DFT results

With GW (G0W0 from r2SCAN), we obtain for selenium on the tellurium site in Ag$_{2}$CdSnTe$_{4}$ [I$\bar{4}$2m, no. 121] (on 1 of 16 sublattice sites) a computed largest gap near E$_{F}$ of 0.326 eV and a computed electronic gap between occupied and empty levels of 0.326 eV.

Calculations on In$_{2}$CrAlO$_{6}$ [R3, no. 146] with DFT-HSE06 (remark: doubtful) yield a computed largest gap near E$_{F}$ of 3.505 eV.

With HISS, we obtain for Rh substituting for Pt in PtS [P42/mmc] (1 in 16) a computed largest gap near E$_{F}$ of 2.081 eV, a computed electronic gap between occupied and empty levels of 2.081 eV, a net magnetic moment of the simulation cell (spin only) of 1 μB and a largest local magnetic moment (spin contribution) of 0.773 μB. Experimentally, undoped PtS (tetragonal, B17, P42/mmc) has an optical gap of 0.8 eV (polycrystal).

With DFT-HSE06, we obtain for N substituting for P (site 3 of 3) in Ga8P6AsSb [Amm2] (8.33% N) a computed largest gap near E$_{F}$ of 0.660 eV and a computed electronic gap between occupied and empty levels of 0.660 eV.

Calculations on zinc on the copper site (site 2 of 2) in CuBiO$_{2}$ [P$\bar{1}$, no. 2] (on 1 of 6 sublattice sites) with AM05 yield a computed largest gap near E$_{F}$ of 0.753 eV and a computed electronic gap between occupied and empty levels of 0.000 eV.

Calculations on a neutral Al-on-In antisite in In2Al3N5 [I-4m2] (50-atom cell) with DD-PBE0 yield a computed largest gap near E$_{F}$ of 2.948 eV and a computed electronic gap between occupied and empty levels of 2.948 eV.

With DFT-HSE06, we obtain for arsenic on the oxygen site (site 2 of 2) in Mn$_{3}$B$_{2}$O$_{6}$ [Pnnm, no. 58] (on 1 of 24 sublattice sites) (remark: not the ground state) a computed largest gap near E$_{F}$ of 1.438 eV, a computed electronic gap between occupied and empty levels of 1.142 eV, a net magnetic moment of the simulation cell (spin only) of 59 μB and a largest local magnetic moment (spin contribution) of 4.492 μB.

Calculations on zinc on the silver site in AgHg$_{2}$AlS$_{4}$ [I$\bar{4}$2m, no. 121] (on 1 of 5 sublattice sites) with DFT-HSE06 yield a computed largest gap near E$_{F}$ of 1.494 eV and a computed electronic gap between occupied and empty levels of 0.000 eV.

Calculations on a neutral Se vacancy (site 1 of 2) in W3MoSe2Te6 [P3m1] (36-atom cell) with RS-DDH yield a computed largest gap near E$_{F}$ of 0.535 eV and a computed electronic gap between occupied and empty levels of 0.535 eV.

With r2SCAN+rVV10, we obtain for Te substituting for Al in MgAl2O4 [I41/amd] (1 in 8) (remark: doubtful) a computed largest gap near E$_{F}$ of 1.119 eV.

With LAK, we obtain for neutral aluminum on the antimony site (site 2 of 2) in Ga$_{5}$AlN$_{3}$Sb$_{3}$ [Cm, no. 8] (calculated in a cell of 36 atoms) a computed largest gap near E$_{F}$ of 0.409 eV and a computed electronic gap between occupied and empty levels of 0.409 eV.

Calculations on gallium on the cadmium site in CdHgS$_{2}$ [I$\bar{4}$2d, no. 122] (on 1 of 8 sublattice sites) with DFT-HSE06 yield a computed largest gap near E$_{F}$ of 1.099 eV and a computed electronic gap between occupied and empty levels of 0.000 eV.

With mBEEF, we obtain for neutral germanium on the silicon site (site 4 of 5) in GeSi$_{11}$ [P31m, no. 157] (calculated in a cell of 36 atoms) a computed largest gap near E$_{F}$ of 0.851 eV and a computed electronic gap between occupied and empty levels of 0.851 eV.

With DFT-HSE06, we obtain for Zn$_{2}$Si$_{33}$C$_{35}$ [P1, no. 1] (closely spaced impurity pair) a computed largest gap near E$_{F}$ of 2.148 eV.

With GW (G0W0 from r2SCAN), we obtain for thallium on the cesium site in Cs$_{2}$CoS$_{2}$F [P$\bar{3}$m1, no. 164] (on 1 of 8 sublattice sites) a computed largest gap near E$_{F}$ of 1.590 eV and a computed electronic gap between occupied and empty levels of 1.590 eV.

With DFT-HSE06, we obtain for the neutral tantalum vacancy (4-fold site) in KTaO$_{3}$ [C2/c, no. 15] (calculated in a cell of 40 atoms) a computed largest gap near E$_{F}$ of 2.601 eV, a computed electronic gap between occupied and empty levels of 0.038 eV, a net magnetic moment of the simulation cell (spin only) of 1 μB and a largest local magnetic moment (spin contribution) of 0.649 μB. Measurements on undoped KTaO3 (perovskite) find a band gap of 3.5 eV (indirect).

With vdW-DF, we obtain for Ru substituting for In in chalcopyrite AgInS2 [I-42d] (1 in 8) a computed largest gap near E$_{F}$ of 0.479 eV and a computed electronic gap between occupied and empty levels of 0.000 eV. In the lab, undoped AgInS2 (chalcopyrite, I-42d) shows a band gap of 1.9 eV (direct, at unspecified low temperature, electroreflectance).

With r2SCAN+D3(BJ), we obtain for the neutral hydrogen vacancy (site 1 of 3) in Be$_{2}$H$_{3}$BO$_{5}$ [P1, no. 1] (calculated in a cell of 33 atoms) a computed largest gap near E$_{F}$ of 4.722 eV and a computed electronic gap between occupied and empty levels of 1.388 eV.

With DFT-HSE06, we obtain for a neutral lithium interstitial defect in Ga$_{5}$BAs$_{6}$ [Cm, no. 8] (calculated in a cell of 72 atoms) a computed largest gap near E$_{F}$ of 0.986 eV and a computed electronic gap between occupied and empty levels of 0.000 eV.

With HISS, we obtain for selenium on the sulfur site (site 1 of 3) in a sheet of InAlS$_{3}$ (on 1 of 24 sublattice sites) a computed largest gap near E$_{F}$ of 3.537 eV and a computed electronic gap between occupied and empty levels of 3.537 eV.

With DFT-HSE06, we obtain for a neutral sulfur interstitial in NiSO$_{4}$ [Cmcm, no. 63] (calculated in a cell of 48 atoms) (remark: not the ground state) a computed largest gap near E$_{F}$ of 3.259 eV, a computed electronic gap between occupied and empty levels of 3.259 eV, a net magnetic moment of the simulation cell (spin only) of 16 μB and a largest local magnetic moment (spin contribution) of 1.779 μB.

Calculations on carbon on the phosphorus site (site 1 of 2) in Al$_{3}$PAs$_{2}$ [Pm, no. 6] (on 1 of 8 sublattice sites) with DFT-HSE06 yield a computed largest gap near E$_{F}$ of 1.891 eV and a computed electronic gap between occupied and empty levels of 0.000 eV.

Calculations on AcCuTeO$_{6}$ [P312, no. 149] with DFT-r2SCAN (remark: doubtful) yield a computed largest gap near E$_{F}$ of 1.751 eV.

Calculations on neutral gallium on the arsenic site in GaAlPAs [Pmm2, no. 25] (calculated in a cell of 32 atoms) with DFT-HSE06 (remark: doubtful) yield a computed largest gap near E$_{F}$ of 0.580 eV and a net magnetic moment of the simulation cell (spin only) of 0.000 μB.